Calculated properties

Q: What does MS0 give for a neutral vacant Mo site in Ta3MoC2 (#156) (supercell size: 24 atoms, reference: pure elements) (remark: doubtful: it includes the strain energy of another functional's geometry)?
A: The energy of formation is 4.0 eV.

Task: estimate the DFT (LDA) result for a neutral Ti vacancy (8-fold site) in Ti2Ni2Cu2InAl (P-4m2) (32-atom cell).
Answer: density of states within about 0.4 eV of the Fermi energy 0.606 states/eV per atom

Q: What does DFT (r2SCAN) give for TaNi14Ga (#123)?
A: The unit cell dimension a is 5.008 Å and the unit cell dimension c is 7.050 Å.

Task: estimate the hybrid DFT (HSE06) result for N substituting for O in Ba2TiMoO6 (I4/mmm) (1 in 18) (remark: doubtful: the cell isn't fully relaxed).
Answer: density of states within about 0.4 eV of the Fermi energy 0.244 states/eV per atom

Task: estimate the DFT (r2SCAN) result for a neutral vacant Au site in V2AuS4 (#44) (35 atoms per supercell).
Answer: mean outward relaxation of the nearest neighbours around the defect -0.060 Å and largest displacement of a host atom 0.096 Å

Task: estimate the hybrid DFT (HSE06) result for In incorporated on the Pd sublattice in La4PdZn (#124) (1 in every 4 substituted).
Answer: density of states within about 0.4 eV of the Fermi energy 1.118 states/eV per atom

Task: estimate the mBJ result for Al4N3P (Pm).
Answer: electron band mass 0.30 mₑ

Q: What does hybrid DFT (HSE06) give for ordered Nb3Te0.5S0.5 (#200)?
A: The density of states within about 0.4 eV of the Fermi energy is 0.417 states/eV per atom.

Q: What does DFT (LDA) give for a neutral Co antisite on the Mg site in MgCo6GaC2 (#225) (40 atoms per supercell)?
A: The density of states within about 0.4 eV of the Fermi energy is 0.944 states/eV per atom, the spin polarisation near the Fermi level is -19.73 % and the largest on-site spin moment is 2.101 Bohr magnetons.

Q: What does MACE-MPA-0 (machine-learned potential) give for the (110) surface of Mn2IrAl (F-43m) (6.2 Å film)?
A: The γ_surf is 1.9 J/m^2.

Task: estimate the v2-sregTM result for a (010) film of TiPt2 (about 8 Å thick).
Answer: workfunction 4.6 eV

Q: What does PET-MAD-S 1.6 (machine-learned potential) give for a neutral vacant Al site (site 2 of 2) in ordered In0.625Al0.375As (#16) (supercell size: 32 atoms, reference: pure elements)?
A: The energy of formation is 4.1 eV.

Q: What does r2SCAN+SOC give for the LaSc2Al3(110) surface (#123) (film thickness 12.2 Å)?
A: The workfunction is 3.4 eV.

Q: What does DFT-PBEsol give for the (11-20) surface of Ga2Al2BAs5 (R3m) (5.8 Å film)?
A: The γ_surf is 0.6 J/m^2.

Task: estimate the HSE12s+SOC result for a neutral Cl antisite on the Os site in a sheet of OsO2Cl2 (20 atoms per supercell).
Answer: workfunction 7.8 eV

Task: estimate the DD-r2SCANH result for a neutral vacant Zn site (site 1 of 2) in ordered Mg0.5Zn0.5O (#21) (24 atoms per supercell).
Answer: computed maximum gap around the Fermi energy 2.739 eV, computed gap between the highest occupied and lowest unoccupied levels 2.739 eV, net spin magnetisation per cell 2 Bohr magnetons and largest on-site spin moment 0.505 Bohr magnetons
Experiment gives Mg0.5Zn0.5O (alloy) a band gap of 4.5 eV (film).